Simulation summary

crystal, symmetry, system, theory, remark, result
Zr3Ti2O10, I4/mmm, -, rigid-ion Morse (force field), without LO-TO splitting, ω_max(Γ) 895 cm^-1
BiAlO3 (bismuth aluminum oxide), R32, -, r²SCAN, -, conduction-band effective mass 0.60 mₑ
ordered Sn0.5Si0.5O2, Imm2, -, PBE, -, average volume per atom 21.5 A^3/atom
ordered Bi2S1.5Te1.5, C2/m, at 3 GPa, MACE-MPA-0+D3(BJ) (machine-learned potential), -, average volume per atom 28.7 A^3/atom